First-principles data

| Compound | Space group | Theory | Result |
|---|---|---|---|
| ScNi2In | P63/mmc | r2SCAN meta-GGA | quadrupole coupling size (Ni) 4.26 MHz; highest NQR line (Ni) 2.13 MHz; field gradient Vzz (In) -10.4 ×10²¹ V/m²; field gradient's asymmetry (In) 0.00; quadrupole coupling size (In) 194 MHz; highest NQR line (In) 32.3 MHz |
| BiFe(BO₃)₂ | #148 | r2SCAN+U | quadrupole coupling size (O) 4.12 MHz; highest NQR line (O) 1.20 MHz |
| Be₂CoCl₆ | #15 | r2SCAN+U | quadrupole coupling size (Co) 10.2 MHz; highest NQR line (Co) 2.13 MHz |
| Zr₆CoGa₂ | #189 | r2SCAN meta-GGA | quadrupole coupling size (Ga) 38.1 MHz; highest NQR line (Ga) 19.1 MHz |
| V2GaN | P63/mmc | r2SCAN meta-GGA | quadrupole coupling size (Ga) 56.2 MHz; highest NQR line (Ga) 28.2 MHz; field gradient Vzz (N) 0.38 ×10²¹ V/m²; field gradient's asymmetry (N) 0.25; quadrupole coupling size (N) 0.189 MHz; highest NQR line (N) 0.154 MHz |
| NiRuIr | #44 | r2SCAN meta-GGA | quadrupole coupling size (Ru) 23.3 MHz; highest NQR line (Ru) 6.62 MHz |
| Ti₆CoNi | #139 | r2SCAN meta-GGA | quadrupole coupling size (Ni) 1.76 MHz; highest NQR line (Ni) 0.881 MHz |
| Mn2Pd2Au3 | C2/m | r2SCAN meta-GGA | quadrupole coupling size (Pd) 42.1 MHz; highest NQR line (Pd) 11.7 MHz |